Compound; Space group; Case; Method; Remark; Formation enthalpy [eV]
Hf8C2N3; C2/m; neutral N vacancy (site 1 of 2), 26-atom cell, from the pure elements; HSE06; doubtful: it includes the strain energy of another functional's geometry; 3.28
Ca₃Lu₄O₉; R3; V_Lu⁰ (site 4 of 4), 32-atom supercell, referenced to the pure elements; SevenNet-l3i5 (machine-learned potential); -; 12.73
Cl₂F₂La₂Se; R3̄m; V_La⁰, 28-atom supercell, referenced to the pure elements; HSE06+D3(BJ); doubtful: it includes the strain energy of another functional's geometry; 10.53
La₆PtSe₅; C2/m; Oᵢ⁰, 36-atom supercell, referenced to the pure elements; r2SCAN+rVV10; -; -4.47